Simulation summary

## rhombohedral Sc3IrO6 (R-3), neutral scandium vacancy (VSc), 40-atom cell
PBEsol results
largest spin moment on one atom: 0.473 μB

## orthorhombic MnPt3O6 (Cmmm)
AM05 results
remark: not the ground state; doubtful: the moment doesn't fit the electron count, so bands are partly filled on this k-mesh
largest spin moment on one atom: 4.444 μB

## rhombohedral Fr2HCl (R-3m), neutral francium self-interstitial (Fr_i), 28-atom cell
HSE06 results
largest spin moment on one atom: 0.014 μB

## M'-DyTaO4
PBEsol results
remark: not the ground state
largest spin moment on one atom: 4.853 μB

## triclinic Na4MoN2O2 (P-1), chlorine incorporated on the oxygen sublattice (ClO) (4-fold site), 1 in 8
PBE0 results
remark: doubtful: differences from other cells or methods may come from unequal k-meshes, smearings or other settings
largest spin moment on one atom: 0.377 μB

## monoclinic GdRuO4 (P21/c)
PBEsol+SOC results
remark: not the ground state
largest spin moment on one atom: 6.724 μB
largest orbital moment on one atom, in size: 0.014 μB

## trigonal HfVBr6 (P-31m)
HLE16 results
largest spin moment on one atom: 2.923 μB

## kutnahorite (CaMnC2O6)
r2SCAN results
largest spin moment on one atom: 4.571 μB

## MgLa2RhO6 (P21/c)
r2SCAN results
largest spin moment on one atom: 0.560 μB

## cubic BaPbUCoO6 (F-43m)
OFR2 results
largest spin moment on one atom: 1.014 μB

## tetragonal Mg6VFeO8 (P4/mmm)
HSE06 results
largest spin moment on one atom: 3.667 μB

## hexagonal Gd3CoAlS7 (P63)
EV93 results
largest spin moment on one atom: 6.759 μB

## Rh7Co2 (P-31m), neutral Rh vacancy (next to 2 Co and 10 Rh), 27-atom cell
HSEsol results
remark: not the ground state
largest spin moment on one atom: 2.451 μB

## γ-MnO2 (C2/m), (001) surface, 15.0 Å film
PBEsol results
remark: not the ground state
largest spin moment on one atom: 2.588 μB

## monoclinic NiC4N2H8O4 (C2/m), ultrathin sheet, 1 layer
PBEsol+U+SOC results
largest spin moment on one atom: 1.777 μB
largest orbital moment on one atom, in size: 0.167 μB

## orthorhombic Rb2CuCl2Br2 (Cmce)
LDA results
largest spin moment on one atom: 0.446 μB

## cubic FeNbF6 (Fm-3m), vanadium incorporated on the niobium sublattice, 1 in 4
r2SCAN results
largest spin moment on one atom: 3.697 μB

## triclinic NiTa2F12 (P-1), ultrathin sheet, 2 layers
rVV10 results
largest spin moment on one atom: 1.719 μB

## monoclinic NaFeSe2O8 (C2/m)
LDA+U results
largest spin moment on one atom: 4.169 μB

## rhombohedral PtNiF2 (R-3m), (11-20) surface plane, 4.2 Å film
HSE12 results
largest spin moment on one atom: 1.799 μB

## Hf2FePtSb2 (I-42d), (110) surface, 6.6 Å film
r2SCAN results
remark: doubtful
largest spin moment on one atom: 2.340 μB

## tetragonal KNa2CrO4 (I-42m)
HSE06 results
largest spin moment on one atom: 0.837 μB

## monoclinic VSCl (C2/m), ultrathin sheet, 1 layer
optPBE-vdW results
largest spin moment on one atom: 1.870 μB

## trigonal RbCaVCl6 (P312)
r2SCAN results
largest spin moment on one atom: 1.916 μB

## triclinic BaRh2F12 (P-1)
r2SCAN+rVV10 results
largest spin moment on one atom: 1.056 μB

## trigonal MoZnInF6 (P312), (11-20) surface plane, 5.5 Å film
r2SCAN results
largest spin moment on one atom: 1.834 μB

## CsFeMo2O8 (P-3)
r2SCAN results
remark: not the ground state
largest spin moment on one atom: 4.081 μB

## BaMnWO6 (P312), (11-20) surface, 10.2 Å film
TASK results
largest spin moment on one atom: 3.072 μB

## MnZn2O3 (Cc)
r2SCAN results
largest spin moment on one atom: 4.116 μB

## orthorhombic CeGaO3 (Pnma)
BLYP results
largest spin moment on one atom: 0.973 μB

## monoclinic MnZnF4 (P21/c)
SOGGA results
remark: not the ground state
largest spin moment on one atom: 4.571 μB

## NiBiO4 (I41md), (110) surface, 7.1 Å film
HSE06 results
largest spin moment on one atom: 1.026 μB